DFT results

When Sr3In2SnGe (space group Imm2, No. 44) is calculated with PBEsol, the lowest q = 0 optical phonon frequency ν_opt (minus sign if imaginary) is 38.52 1/cm. When Nb4Au (space group I4/m, No. 87) is calculated with PET-OMAD-S (machine-learned potential), the volume per atom is 17.4 Å3/atom. We ran LDA on Hf4S2Se5Te (space group P3m1) (remark: doubtful: it includes the strain energy of another functional's geometry) and found that its formation enthalpy is -1.34 eV/atom. We ran r2SCAN+rVV10+SOC on SrGaAlS4 (space group P4/nbm, No. 125) and found that its me* is 0.39 mₑ. When TlPbBr3 (space group R3c, No. 161) is calculated with LDA, the orientationally averaged effective hole mass (harmonic average) is 0.442 mₑ. We ran HSE06 on Mn3Sn (space group Fm-3m) (remark: not the ground state) and found that its theoretical band-gap energy is 0.00 eV. Experiment gives Mn3Sn (P63/mmc) a band gap of 0 eV (a metal, no gap). When ZrHf2Mo (space group P4/mmm, No. 123) is calculated with r2SCAN, the product of resistivity and electron mean free path in the ab plane is 5.730 10⁻¹⁶ Ω m² and the c-axis resistivity–mean free path product is 13.92 10⁻¹⁶ Ω m². When Cd2Pb2SSe3 (space group P3m1, No. 156) is calculated with LDA, the volume per atom is 30.3 Å3/atom.